With LAK on r2SCAN geometries, we obtain for an O atom (bonded to 3 Ga; 3.63 Å from the defect) at an O vacancy holding one H (charge -1; as H on metal; the missing O was bonded to 3 Ga; nearest metals Ga at 1.1 Å, Ga at 1.6 Å, Ga at 2.5 Å, Ga at 3.1 Å and Ga at 3.4 Å) in amorphous Ga2O3 (remark: such values missed their lab check; a learned potential made the glass; metals trap two of the electrons, and in HSE06 such forms are almost never as stable as charge +1) a quadrupole coupling C_Q of ¹⁷O of 4.06 MHz.
With CCSD(T)//ωB97X-D3(BJ), we obtain for the gas-phase dissociative ionization e⁻ + InH(OEt) → In(OEt) + H⁺ + 2 e⁻ (remark: not checked against measurements) a thermochemical threshold energy at 0 K of 14.42 eV.
Calculations on substitutional Br at the Si site 2.1 Å below the Sc-terminated ScSi(010) surface (axes c < a < b) with rev-vdW-DF2 (remark: this method missed its lab check on pure metals) yield a substitution energy (Br taken from gaseous HBr minus ½ H2, Si returned to solid Si) of 0.93 eV and a segregation energy (from the like site 5.4 Å deep, negative if this site is favored) of -0.36 eV.
Calculations on the CH<sub>3</sub>C(CH)CH adsorbate on W(110) with RPBE//rev-vdW-DF2 (remark: the same calculation in rev-vdW-DF2 missed its lab check) yield a formation energy (against CH4(g) and H2(g)) of 3.26 eV.
With rev-vdW-DF2//r2SCAN+rVV10, we obtain for initially unpassivated copper (100) surface with nitrogen adsorbed to an areal density of 1.0 atoms/nm² (cell area 1.01 nm²) (remark: r2SCAN+rVV10 missed its lab check on level shifts) a work function of 4.85 eV and a change in work function from the unmodified surface of 0.09 eV.
With rev-vdW-DF2, we obtain for Nb4C3 (space group Pm-3m) (remark: has imaginary modes) a highest phonon frequency, without LO-TO splitting of 662 cm-1, a zero-point energy of 0.063 eV/atom and a vibrational entropy at 298 K per mole of formula units of 155.2 J/(mol K).
Calculations on a Ga atom (bonded to 5 O; 3.27 Å from the defect) at an O vacancy holding one H (charge -1; as H on metal; the missing O was bonded to 3 Ga; nearest metals Ga at 1.6 Å, Ga at 1.8 Å, Ga at 2.1 Å, Ga at 3.4 Å and Ga at 3.4 Å) in gallium zinc oxide (amorphous, 5 Ga per 1 Zn) with r2SCAN meta-GGA (remark: such values missed their lab check; a learned potential made the glass; metals trap two of the electrons, and in HSE06 such forms are almost never as stable as charge +1; the sign means little, as η is near 1) yield a quadrupole coupling C_Q of ⁷¹Ga of -12.1 MHz and a field-gradient asymmetry η of 0.97.
Calculations on the reaction of the OH⁻ anion with Si(OSiH<sub>3</sub>)F<sub>2</sub>–OSiH<sub>3</sub> (model compound for SiO<sub>2</sub>) that cleaves the Si–O linkage in water (3 extra explicit H2O, [etchant] = 1 M, associative pathway) with ωB97M-V/SMD//B3LYP-D4 (remark: this method missed its lab check; the change with temperature is unreliable) yield a Gibbs energy barrier at 80 °C (largest rise from the reactants or any minimum reached first) of 66.5 kJ/mol and a log10 of the Eyring rate per bond in s⁻¹ (80 °C, 1 mol/L of etchant) of 3.0.
Calculations on the reaction Ru(acac)3(g) + 24 N2O(g) → Ru(s) + 15 CO2(g) + 21/2 H2(g) + 24 N2(g) (acac: acetylacetonate) with rev-vdW-DF2 (remark: this method missed its lab check, putting depositions too far uphill) yield an electronic reaction energy of -52.16 eV, a reaction free energy with each gas at 1 bar (200 °C) of -71.38 eV, a reaction free energy with each gas at 1 bar (300 °C) of -74.73 eV and a reaction free energy with each gas at 1 bar (400 °C) of -78.14 eV.
Calculations on interstitial Ge in amorphous Si<sub>3</sub>N<sub>4</sub> (defect charge 0, energetically preferred site of each cell, arithmetic mean over cells) with r2SCAN meta-GGA (remark: a learned potential made the glass; the guest binds to a flaw of the glass in some cells) yield a Bader charge of Ge of 0.63 e and a net spin moment of 0 μB.
Calculations on AlN(10-10), with one OH on each top Al and one H on each top N, after replacing 4.3 OH per nm² by Cl (0.93 nm² cell) with RPBE//r2SCAN+rVV10 (remark: the starting surface has a lower form) yield a shift of the vacuum level from the unmodified surface (against the potential deep in the slab) of 1.10 eV.
With r2SCAN-D4//PBE0-D3(BJ), we obtain for the gas-phase reaction InMe2(NH2) → InMe2 + NH2 (remark: not checked against measurements) a bond dissociation enthalpy at 298 K of 299.6 kJ/mol.
With r2SCAN-D4//ωB97X-D3(BJ), we obtain for the gas-phase dissociation Si2Br6 → SiBr3 + SiBr3 (parent molecule: hexabromodisilane) (remark: not checked against measurements) a bond dissociation energy at 0 K of 2.83 eV.
Calculations on an O atom (bonded to 1 In, 1 Ga and 1 Zn; 2.77 Å from the defect) at an O vacancy (charge +2; the missing O was bonded to 2 In and 1 Ga; nearest metals Ga at 2.4 Å, In at 2.5 Å, In at 2.5 Å, Ga at 3.0 Å and Zn at 3.1 Å) in InGaZnO<sub>4</sub> in the amorphous state with HSE06 on r2SCAN geometries (remark: such values missed their lab check; a learned potential made the glass) yield a quadrupole coupling C_Q of ¹⁷O of -4.14 MHz.
With HSE06 hybrid DFT, we obtain for gallium-site lithium in wurtzite gallium nitride (charge +1, spin 3/2, about Cs symmetry, nucleus: Ga with 4 N at 1.93 to 1.95 Å, 1.95 Å from the atom with the most spin, mean of 2 alike) (remark: a lower, rearranged state exists; the ground state is unsure; the isotropic part lacks core polarization) a principal ⁶⁹Ga hyperfine value (smallest in size) of -37.4 MHz, a principal ⁶⁹Ga hyperfine value (middle in size) of -40.6 MHz and a principal ⁶⁹Ga hyperfine value (largest in size) of -41.3 MHz.
With RPBE on rescaled rev-vdW-DF2 geometries, we obtain for Ge in place of one Si atom 4.5 Å below the Mo/Si-terminated tetragonal MoSi2(110) surface (remark: the same calculation in rev-vdW-DF2 missed its lab check on pure metals) a substitution energy (Ge taken from solid Ge, Si returned to solid Si) of 0.71 eV.